Calculated properties

Compound, Space group, System, Method, Remark, Result
hydroxylated α-Al2O3(0001) surface with 15.3 bridging OH groups per nm², -, "Br atom (bonded to Ga; accepting 2 H bonds from O; one of 3 alike) of intact adsorbed GaBr3, adsorbed at an areal density of 0.73/nm²", r²SCAN ΔSCF on r²SCAN+rVV10 geometries, not checked against measurements, "Br 3d5/2 binding energy shift relative to Br bonded to Ga in gas-phase GaBr3 -2.43 eV; initial-state term of ΔE_B(Br 3d5/2) relative to Br attached to Ga in GaBr3 gas -1.56 eV; Br 3d5/2 BE shift due to final-state effects, referenced to Br bound to Ga in GaBr3 vapor -0.87 eV"
wurtzite AlN, P63mc, "Ge on Al's site next to Zn on Al's site, charge -1, spin 1/2, about C1 symmetry, nucleus: Al with 4 N at 1.89 to 1.90 Å, 5.21 Å from the atom with the most spin", DD-PBE0 on HSE06 geometries, this charge is never the stable one; the isotropic part lacks core polarization, isotropic hyperfine parameter a for ²⁷Al 13.3 MHz; ²⁷Al dipolar hyperfine coupling b (A_∥ = a_iso + 2b) 0.49 MHz
perovskite NaTaO3, -, "(111) film at 0% biaxial strain, space group Pnma, pseudocubic axes a ≤ b ≤ c", LDA, the same calculation in PBEsol on the r2SCAN+rVV10 structure missed its lab check; functionals give different space groups, high-frequency dielectric constant along a 5.32; electronic dielectric constant ε_∞ along b 5.32; optical-frequency dielectric constant for E ∥ c 5.31
amorphous In-Ga-O with In:Ga = 3:1, -, "Ga atom (neighbours O at 1.85, 1.85 and 1.91 Å; nearest metal In at 3.16 Å; 1.86 Å from the defect) with the most spin in its sphere at an O vacancy with one H 2.6 Å away (charge 0; as H on metal; the missing O was bonded to 2 In and 1 Ga; the metals nearest to the vacant site are Ga at 1.9 Å, In at 2.3 Å, In at 2.3 Å, Ga at 3.0 Å and In at 3.4 Å)", r2SCAN, a learned potential made the glass; this form is never the stable one in HSE06, s-orbital spin population in the atom's PAW sphere 0.112 electrons; p-projected spin density integrated over the atomic PAW sphere 0.112 electrons; d-projected spin population within the atomic PAW sphere 0.001 electrons
the gas-phase ligand exchange CrO2Cl2 + AlH(CH3)2 → CrH(O)2Cl + Al(CH3)2Cl, -, -, PBE0-D3(BJ)//ωB97X-D3(BJ), "not checked against measurements; a species has a lower, rearranged form", Δ_rH(298 K) -81.2 kJ/mol
gas-phase dissociative electron attachment e⁻ + TeH(OtBu) → TeH⁻ + OtBu, -, -, r²SCAN-D4//ωB97X-D3(BJ), not checked against measurements, 0 K thermochemical threshold energy -0.07 eV
wurtzite GaN, P63mc, "Cd on Ga's site, charge 0, spin 1/2, about Cs symmetry, nucleus: N with 3 Ga at 1.90 to 1.92 Å and 1 Cd at 2.14 Å, 3.56 Å from the atom with the most spin, mean of 2 alike", HSE06, -, a_iso(¹⁴N) 1.71 MHz; ¹⁴N anisotropic hyperfine constant b (A∥ = a + 2b) 2.97 MHz; C_Q(¹⁴N) -0.73 MHz; η 0.63; ∫(ρ↑ − ρ↓) dV over the atom's Voronoi cell 0.054 electrons; s-orbital spin population in the atom's PAW sphere 0.002 electrons
c-boron nitride, -, "v_{N}-Si_{B} complex, charge 0, spin 1, about C3v symmetry, nucleus: B with 4 N at 1.56 to 1.58 Å, 4.66 Å from the atom with the most spin, mean of 3 alike", HSE06, in a test radical the isotropic part was over 25% off the all-electron value, ¹¹B isotropic HFCC 2.98 MHz; dipolar hyperfine coupling T of ¹¹B (A∥ = a_iso + 2T) 0.53 MHz
gaseous CoCl2(OMe2), -, name: dichloro(dimethyl ether)cobalt, G0W0@ωB97X-D3(BJ)//ωB97X-D3(BJ), not checked against measurements, "binding energy of the occupied level numbered 31 from the HOMO, degenerate sets counted once 24.0 eV; binding energy of the occupied level numbered 32 from the HOMO, degenerate sets counted once 24.2 eV; binding energy of the occupied level numbered 33 from the HOMO, degenerate sets counted once 24.4 eV; binding energy of the occupied level numbered 34 from the HOMO, degenerate sets counted once 33.7 eV"
bixbyite indium(III) oxide, Ia-3, "Os_{In} defect, In site with 6 O ligands, mean bond length 2.18 Å, net spin moment 2 μB when the charge is +3 and 3 μB when it is +2, metastable geometry at charge +3", HISS, such values missed their lab check, emission linewidth at 0 K for electron capture by the +3 charge state 0.52 eV
4H-silicon carbide, -, "O_{i}-Sc_{Si} complex, 4H, q = -1, Si site with 4 C at 1.88–1.89 Å and C site with 4 Si at 1.89 Å", r2SCAN, such values missed their lab check, average change in carbon 1s binding energy from its perfect-crystal value for 2 atoms 3.1 Å from the defect center (initial-state approximation) -0.47 eV; average change in silicon 2p binding energy from its perfect-crystal value for 2 atoms 3.6 Å from the defect center (initial-state approximation) -0.56 eV; C 1s binding energy shift relative to defect-free bulk in the initial-state approximation (single atom 3.8 Å from the defect centre) -0.07 eV; C 1s binding energy shift relative to defect-free bulk in the initial-state approximation (single atom 3.9 Å from the defect centre) 0.02 eV; Si 2p binding energy shift relative to defect-free bulk in the initial-state approximation (single atom 4.0 Å from the defect centre) -0.59 eV
AlH(CH3)2I adsorbed on θ-CuAl2(101) (Al/Cu-terminated), -, -, rev-vdW-DF2, "a bond is so stretched that an adsorbate may be little more than its pieces; some starts fell apart, so it may be short-lived", minimum adsorbate–surface Al–Cu distance 2.51 Å; minimum Al-Al bond length between adsorbate and surface 2.94 Å; minimum adsorbate–surface H–Cu distance 1.68 Å; minimum adsorbate–surface H–Al distance 1.81 Å; minimum adsorbate–surface I–Al distance 2.74 Å; minimum adsorbate–surface I–Cu distance 2.83 Å
zinc-blende SiGe, F-43m, "Co on Si's site, an ordered alloy, charge 0, spin 1/2, about C3v symmetry, nucleus: Si with 4 Ge at 2.39 to 2.40 Å, 3.92 Å from the atom with the most spin, mean of 3 alike", DD-PBE0 on HSE06 geometries, may be spin-contaminated, ∫(ρ↑ − ρ↓) dV over the atom's Voronoi cell 0.008 electrons
amorphous In-Zn-O with In:Zn = 5:1, -, "O atom (of a hydroxyl; neighbours In at 2.18 Å (which has 6 O), In at 2.29 Å (6 O), In at 2.56 Å (6 O); H at 0.975 Å; 0.97 Å from the defect) at interstitial H (charge +1; as a hydroxyl; nearest metals Zn at 2.5 Å, In at 2.6 Å, In at 2.7 Å, In at 2.9 Å and In at 3.1 Å)", r2SCAN, "not checked against measurements; a learned potential made the glass; without the cell's charged background, about 0.2 eV higher per unit of positive charge; with the core hole its sign may differ", "ΔE_B(O 1s, initial state) with respect to the pristine-film O average 0.42 eV; O 1s binding energy shift in the initial-state approximation, relative to the same atom without the defect 0.60 eV"
dissociation of adsorbed CH3OH into adsorbed CH3O and H on C6H6-precovered Mo(321) (1.2 C6H6 per nm²), -, slab cell with a surface area of 1.67 nm², rev-vdW-DF2, not checked against measurements, "surface reaction energy ΔE, each adsorbate in its own cell -1.81 eV"
CH3CH adsorbed on Al/Ru-terminated RuAl(110), -, -, optB88-vdW//rev-vdW-DF2, "the same calculation in rev-vdW-DF2 missed its lab check; some starts fell apart, so it may be short-lived", energy of formation from CH4(g) and H2(g) 1.24 eV
polar orthorhombic (Pca21) ZrO2 with Sc on 6.25% of the cation sites and Mo on 3.12% of the cation sites, -, "stress-free, one quasi-random Zr29Sc2MoO64 cell, uniform polarization reversal with oxygen crossing the cation planes, through Pbcm", r2SCAN, not checked against measurements, ΔE_sw (switching barrier) 140.5 meV per formula unit; total energy change on polarization reversal with the dopant configuration frozen 2.6 meV per formula unit; P_sp (half the switching charge along c) 69.6 μC cm⁻²
solid C6H17BClN (SMILES CC[N+]([BH2-]Cl)(CC)CC), -, "crystallizing as discrete molecules in P21, with Z = 2 for the primitive cell", r²SCAN-D4//rev-vdW-DF2, the same calculation in rev-vdW-DF2 missed its lab check on differences between like compounds, sublimation energy at 0 K without ZPE 93.2 kJ/mol; subl. enthalpy (298 K) 88.2 kJ/mol; dispersion component (D4) of the static energy of sublimation 44.1 kJ/mol
gaseous Mo(dmae)2, -, name: bis(2-dimethylaminoethoxo)molybdenum, binary-encounter-Bethe (BEB) theory on G0W0 levels//ωB97X-D3(BJ), not checked against measurements; a ground state's spin is unsure, electron-impact ionisation rate coefficient for Maxwellian electrons at kT = 2 eV 3.2e-15 m³/s; electron-impact ionisation rate coefficient for Maxwellian electrons at kT = 3 eV 1.6e-14 m³/s; electron-impact ionisation rate coefficient for Maxwellian electrons at kT = 5 eV 7.3e-14 m³/s; electron-impact ionisation rate coefficient for Maxwellian electrons at kT = 10 eV 3.1e-13 m³/s
monoclinic zirconium dioxide, P21/c, "Mg_{Zr}-Hf_{Zr} complex, charge -1, spin 1/2, about C1 symmetry, nucleus: Zr with 7 O at 2.05 to 2.26 Å, 4.73 Å from the atom with the most spin", PBEsol on HSE06 geometries, this charge is never the stable one, e²qQ/h (⁹¹Zr) -25.0 MHz; ∫(ρ↑ − ρ↓) dV over the atom's Voronoi cell 0.001 electrons
amorphous 3:1:2 indium-gallium-zinc oxide, -, "Ga atom (bonded to 5 O; 3.46 Å from the defect) at interstitial H (charge -1; as a hydroxyl; nearest metals Zn at 2.6 Å, In at 2.8 Å, Ga at 2.8 Å, In at 2.8 Å and Zn at 2.9 Å)", HSE06 on r²SCAN geometries, "such values missed their lab check; a learned potential made the glass; it may ionize in a larger cell; metals trap two of the electrons, and in HSE06 such forms are almost never as stable as charge +1", ⁷¹Ga quadrupolar coupling constant C_Q -7.4 MHz
"BCl3 adsorbed on TiN(111), with a full layer of F in the places of the next N", -, "coverage 1.08 per nm², intact", vdW-DF2, not checked against measurements; an idealized termination, "electronic adsorption energy ΔE_ads, exothermic negative -0.34 eV"
adsorbed Zn 5-mer on clean rutile-type TiO2(110), -, minimum-energy surface-parallel geometry, r²SCAN+rVV10, depends on the slab's thickness; the flat form isn't level, "minimum intra-cluster Zn-Zn bond length 2.32 Å; shortest adsorbate–O(surface) distance 1.95 Å; Q_Bader of the cluster 1.69 e; m_s of the cluster (Hirshfeld, net) 0.0 μB; cluster/support interaction energy with the isolated cluster kept at its adsorbed geometry (positive for attraction) 4.67 eV"
"thermal ALD of Cu on Cu(111) from [Cu(Me-amd)]2, then AlH3(N(CH3)3)", -, "doses: 10 Pa for 2 s then 100 Pa for 10 s, with 5 s purges, Me-amd: N,N'-dimethylacetamidinate", a mean-field microkinetic model on rev-vdW-DF2 (worse than guessing on published processes), "this model missed its lab check; the precursor already loosens a ligand as it lands; the model has no sink for the precursor's carbon, so any that stays limits growth; the cycles deposit an excess of the co-reactant's metal, off the film's composition, with solid CuAl favoured; the co-reactant alone keeps depositing its own metal", net Cu GPC at 100 °C 6.3 atoms/nm²